Computed values

* Mo4S5Se3 (P3m1), +2.4% biaxial strain in the (0001) plane, other dimensions held: PBE+D3(BJ) strain-induced change in total energy 15.71 meV per atom, average in-plane stress (σxx + σyy)/2 (tensile > 0) 5.721 GPa
* GeSi₃ (Cmcm), +1.5% uniaxial strain along [001]: PBEsol strain-induced change in total energy 2.131 meV per atom, uniaxial stress σ (positive in tension) 2.191 GPa
* FeBiLaScO₆ (R3), +1.5% uniaxial strain along [0001], other dimensions held: SevenNet-l3i5 (machine-learned potential) (remark: not the ground state) strain-induced change in total energy 1.147 meV per atom, uniaxial stress σ (positive in tension) 1.817 GPa
* Nb₂TaSrC₆ (Cm), -2.4% biaxial strain in the (010) plane: PET-MAD-S 1.6 (machine-learned potential) strain-induced change in total energy 11.69 meV per atom, average in-plane stress (σxx + σyy)/2 (tensile > 0) -6.498 GPa